InGaZnO4 in the amorphous phase, O atom (bonded to 2 In, 1 Ga and 1 Zn; 3.75 Å from the defect) at an O vacancy holding one H (charge +1; as H on metal; the missing O was bonded to 1 In and 3 Ga; nearest metals Ga at 2.0 Å, Ga at 2.3 Å, Ga at 2.4 Å, In at 2.5 Å and Ga at 3.7 Å)
functional: LAK on r2SCAN geometries
remark: such values missed their lab check; a learned potential made the glass; the sign means little, as η is near 1
C_Q(¹⁷O): 2.39 MHz

amorphous In-Ga-Zn oxide (In:Ga:Zn = 5:1:6), O atom (bonded to 1 In, 1 Ga and 1 Zn; 1.54 Å from the defect) at interstitial H (charge -1; as a hydroxyl; nearest metals Zn at 2.4 Å, Zn at 2.5 Å, Zn at 2.5 Å, Ga at 2.7 Å and In at 2.8 Å)
functional: r2SCAN meta-GGA
remark: such values missed their lab check; a learned potential made the glass; it may ionize in a larger cell; metals trap two of the electrons, and in HSE06 such forms are almost never as stable as charge +1; includes a lasting rearrangement of the glass
C_Q(¹⁷O): 3.05 MHz
quadrupolar asymmetry parameter η_Q: 0.30